Compound & Space group & Functional & Remark & Result \\
\hline
Au2Cu2SnBi & Cmmm, orthorhombic & r²SCAN & doubtful & ΔE vs. I4mm order -6.198 meV atom⁻¹ \\
MnAl2 & P4/mmm, tetragonal & r²SCAN & doubtful & K_0 90 GPa \\